First-principles data

Q: What does r²SCAN give for the (C(N) + O(N)) complex in β-Si3N4 (charge 0, N position with CN 3 and d(N–Si) = 1.73–1.74 Å, plus N position with CN 3 and d(N–Si) = 1.73 Å) (remark: such values missed their lab check)?
A: The N 1s initial-state CLS (binding-energy scale, perfect-crystal reference) of one atom at a distance of 4.1 Å from the defect centre is -0.26 eV.